Computed values

crystal & symmetry & case & theory & quasiparticle mass renormalisation m*/m_DFT within the Gutzwiller approximation (GA) & Gutzwiller linear specific-heat coefficient γ per f.u. [mJ/(mol K²)] & RMS local magnetic moment along one axis on the most magnetic site (Gutzwiller approximation) [Bohr magnetons] \\
\hline
Fe3Rh & P-6m2 & bands: pbesol & PBEsol+Gutzwiller & 1.33 & 21.1 & 1.92 \\
Ba3Ni7B2 & R-3m, rhombohedral & - & r²SCAN+Gutzwiller & 1.02 & 8.9 & 0.72 \\